Computed values

formula  space group  system  method  remark  result
α-quartz SiO₂  P3₂21  complex formed by Zr on the Si site and interstitial Na, charge 0, spin 1/2, about C1 symmetry, nucleus: Zr with 4 O at 1.97 to 2.06 Å, part of the defect and with the most spin  DD-PBE0 on HSE06 geometries  this charge is never the stable one  Voronoi spin population of the atom 0.714 electrons
H interstitial in amorphous In-Sc-O (In:Sc = 5:1)  -  defect charge -1, OH group bound through O to two In (2.17, 2.62 Å) and one Sc (2.17 Å), next-nearest O at 2.19 Å from H  r²SCAN  a learned potential made the glass; this method's wavenumbers just missed their lab check  harmonic O–H stretch wavenumber 3712 1/cm; bond length d(O-H) 0.966 angstrom; QTAIM charge of H 0.53 e
amorphous In-Zn oxide (In:Zn = 1:3)  -  O atom (bonded to 2 In and 1 Zn at 1.94 to 2.14 Å), defect-free, quenched sample 5  r2SCAN with semicore states  such values missed their lab check; a learned potential made the glass; the sign means little, as η is near 1  C_Q (e²qQ/h) of ¹⁷O 3.80 MHz
interstitial H near the pseudomorphic In₀.₅Ga₀.₅As/InP(001) interface  -  3.1 Å from interface 1 on the In₀.₅Ga₀.₅As side, binds 1 As when charged +1 and 1 Ga when charged -1  HSE  one site in one model; one charge is only metastable; this method missed its lab check; includes rebonding  vertical CTL from q = 0 to q = +1 with respect to the In₀.₅Ga₀.₅As VBM 0.73 eV; E_rel (q: 0 → +1, after the vertical transition) 0.37 eV; mass-weighted displacement ΔQ between charge states +1 and 0 3.3 amu^½ Å
parallel-stacked bilayer CdCl₂ (AbC AbC)  -  stacking listed bottom to top, anions in uppercase  optB86b-vdW  not checked against measurements  van der Waals gap (distance between facing atomic planes) 2.950 angstrom; interlayer C-mode frequency (rigid-layer approximation) 16.7 1/cm; out-of-plane rigid-layer mode frequency 31.6 1/cm
gaseous W(SiHCl2)Br4  -  -  ωB97M-V//ωB97X-D3(BJ)  -  ground-state spin multiplicity (2S+1) 2
OsAl  Pm-3m  Si on the Os site, rich limits from the elemental reference phases or the onset of spontaneous vacancy formation, neglecting secondary compound phases  optB86b-vdW on r2SCAN geometries  not checked against measurements  defect formation energy of dissolved Si, Os-rich chemical potentials, bulk Si reference 0.72 eV; defect formation energy of dissolved Si, Al-rich chemical potentials, bulk Si reference -0.02 eV
CH₃CHNCH₃ adsorbed on the Co/Si-terminated CoSi₂(110) surface  -  -  r2SCAN+rVV10//rev-vdW-DF2  the same calculation in rev-vdW-DF2 missed its lab check  binding energy to the surface (negative if bound) -1.87 eV; ΔE_form with CH₄, NH₃ and H₂ gases as the energy reference 2.04 eV